DFT results

Compound; Symmetry; Functional; Average volume per atom [Å^3/atom]
BAl2N3; Imm2; PET-OMAD-S (machine-learned potential); 8.9